1. TaCu2Al3 (space group P4/mmm): PET-OMat-S (machine-learned potential) atomic volume 14 A^3/atom
2. TaFeIrZn (space group F-43m): DFT (PBEsol) atomic volume 14 A^3/atom